Computed values

Compound, Symmetry, System, Functional, Remark, DOS near EF (about ±0.2 eV) [states/eV per atom]
Au8Cu, I4/mmm, "(001) surface, 7.9 Å film", DFT-HSE06, -, 0.245
PtAg, -, "(10-11) film, about 9 Å thick ({20-21} on the underlying hexagonal axes), with Cu for the outermost Ag", DFT-PBEsol, -, 0.815
ZnTi6Te2(10-10) slab, P-62m, film thickness 18.3 Å, optB86b-vdW, -, 1.104
BaLaNi2As2, P-3m1, "(11-20) surface, 8.2 Å film", HSEsol, -, 0.523
SrCaAg, C2/m, "(110) surface, 12.1 Å film", DFT-r2SCAN, -, 0.762
Pd2NiSn4, R-3m, -, DFT-PBEsol, -, 0.371
SnAu2Ba2(100) slab, Immm, film thickness 7.1 Å, HSEsol, doubtful, 0.405
Cu2BaP2(100) slab, P4/nmm, film thickness 8.5 Å, DFT-HSE06, -, 0.290